First-principles data

near-interface V_O for SiO2 on polar 4H-SiC faces, model 3, 0.8 Å into the a-SiO2 from interface 1, (0001) Si face of 4H-SiC in contact with SiO2, bonded to 2 Si by r2SCAN (remark: one site in one model; one charge is only metastable; the same calculation in HSE06 missed its lab check) → thermodynamic charge-state transition energy (+2/0) measured from the valence band top of 4H-SiC -0.62 eV, thermodynamic charge-state transition energy (+1/0) measured from the valence band top of 4H-SiC -1.39 eV
rutile SnO2 [P42/mnm], Al on Sn's site next to F on O's site, charge +1, spin 1/2, about Cs symmetry, nucleus: Sn with 6 O at 2.06 to 2.07 Å, 4.62 Å from the atom with the most spin by DD-PBE0 on HSE06 geometries → site spin magnetisation (Voronoi-cell integration) 0.000 electrons
W2C [P-31m], diffusion of interstitial Cr by optB86b-vdW on r2SCAN geometries → Cr magnetic moment at the saddle point 0 Bohr magnetons
the reaction SiH2Cl2* → SiH2Cl* + Cl* on Si-terminated NiSi2(111) precovered with 1.7 PF3 per nm², 1.15 nm² cell by harmonic transition-state theory on RPBE//rev-vdW-DF2 (remark: an adsorbed state may be short-lived; only an estimate, as no saddle converged; the reactant is unbound in this method, so this means little) → log₁₀ of the forward rate constant kf (s⁻¹) at 200 °C 4.7, log₁₀ of the forward rate constant kf (s⁻¹) at 300 °C 6.0, log₁₀ of the forward rate constant kf (s⁻¹) at 400 °C 6.9
Si2CN4 [Aea2], Cd atom occupying a Si lattice site by HSE06 (remark: the carriers may be the host's own; a charge may not be stable; the host's gap may be too narrow) → ε(-4/-2) − Ev 5.11 eV, Ec − ε(-4/-2) 0.68 eV
Ti [P63/mmc], dissolved Li by r2SCAN (remark: this method missed its lab check on differences between solutes; this route is in doubt) → equilibrium activation energy for diffusion by the vacancy mechanism, relative to its most stable site 2.74 eV
Ga2O3 with an amorphous structure, Ga atom (neighbours O at 1.86, 1.88, 1.95 and 2.17 Å; H at 1.67 Å; nearest metal Ga at 2.94 Å; 1.67 Å from the defect) at an O vacancy holding one H (charge -1; as H on metal; the missing O was bonded to 3 Ga; nearest metals Ga at 1.9 Å, Ga at 2.0 Å, Ga at 2.2 Å, Ga at 3.0 Å and Ga at 3.2 Å) by r2SCAN (remark: such values missed their lab check; a learned potential made the glass; metals trap two of the electrons) → ⁷¹Ga quadrupolar coupling constant C_Q -14.7 MHz, electric field gradient asymmetry parameter 0.72
gas-phase reaction CoCl2 + CH3OH → Co(CH3O)Cl + HCl by PW6B95-D3(BJ)//ωB97X-D3(BJ) (remark: the same calculation in ωB97M-V missed its lab check on transition metals' reaction enthalpies) → ΔrH(298 K) 59.8 kJ/mol
zincblende GaP, Co atom occupying a Ga lattice site, N↑ − N↓ equivalent to 2 μB at q = 0 and 3 μB at q = -1 by HISS (remark: depends on the cell's size; such values missed their lab check) → vertical photoluminescence energy for electron capture at charge 0 2.32 eV, vertical hole photoionization energy of the defect in charge state 0 0.22 eV
Al2MgO4 spinel, Bi atom occupying an Al lattice site by DD-RSH-CAM → closest bismuth–oxygen distance, charge state +2 2.03 angstrom, magnitude of the Bi displacement from its lattice site for defect charge +2 0.01 angstrom, closest bismuth–oxygen distance, charge state +1 2.15 angstrom, magnitude of the Bi displacement from its lattice site for defect charge +1 0.01 angstrom, closest bismuth–oxygen distance, charge state 0 2.25 angstrom, magnitude of the Bi displacement from its lattice site for defect charge 0 0.00 angstrom
ordered Mg0.125Zn0.875Se [F-43m], interstitial Ru, alloy with ordered site occupancies by HSE06 (remark: a lower state may be missing; this method missed its lab check on levels) → FWHM at room temperature of the luminescence from electron capture by a centre of charge +2 0.38 eV
h-BN [P6_3/mmc], Al atom occupying a B lattice site complexed with a Be atom occupying a B lattice site, at the measured lattice, charge +1, spin 1, about C1 symmetry, nucleus: N with 1 B at 1.42 Å, 1 Be at 1.58 Å and 1 Al at 1.79 Å, with the most spin by HSE06 → p-projected spin magnetization within the atom's PAW sphere 0.480 electrons
reaction Ti(N(CH3)2)3(Cp)* + H* → Ti(N(CH3)2)2(Cp)* + HN(CH3)2* on N/Ti-terminated TiN(100) by r2SCAN+rVV10//rev-vdW-DF2 (remark: this method puts whole depositions too far uphill) → surface reaction energy ΔE, each adsorbate in its own cell -1.71 eV
a Si vacancy near the interface of SiO2 on Si0.75Ge0.25(110) strained to Si, 0.8 Å into the Si0.75Ge0.25 from interface 1, at a site bonded to 1 O + 3 Si, Fermi level at the VBM of Si0.75Ge0.25, against Si by HISS (remark: one site in one model; includes a wider rearrangement of the stack; not checked against measurements) → ΔHf (q = +1) 2.30 eV, ΔHf (q = -1) 3.21 eV, ΔHf (q = -2) 4.79 eV
wurtzite GaN [P63mc], B on Ga's site next to interstitial Be, charge +1, spin 1/2, about Cs symmetry, nucleus: B with 3 N at 1.51 to 1.65 Å and 1 Be at 1.89 Å, part of the defect and with the most spin by DD-PBE0 on HSE06 geometries (remark: this charge is never the stable one) → a_iso(¹¹B) 232 MHz, ¹¹B anisotropic hyperfine constant b (A∥ = a + 2b) 32.9 MHz, nuclear quadrupole coupling constant of ¹¹B 1.07 MHz, site spin magnetisation (Voronoi-cell integration) 0.491 electrons
monoclinic ZrO2, Ga atom occupying a Zr lattice site complexed with a N atom occupying an O lattice site, charge +3, spin 1/2, on the O site with 3 Zr at a mean 2.09 Å, about C1 symmetry, nucleus: N with 2 O at 1.29 to 1.35 Å, 1 Ga at 1.94 Å and 1 Zr at 2.79 Å, part of the defect and with the most spin by PBEsol on HSE06 geometries → isotropic part of the nitrogen-14 hyperfine tensor 27.0 MHz, axial part b of the ¹⁴N hyperfine interaction (A∥ = a_iso + 2b) 27.5 MHz, ¹⁴N nuclear quadrupole coupling constant 4.34 MHz, site spin magnetisation (Voronoi-cell integration) 0.471 electrons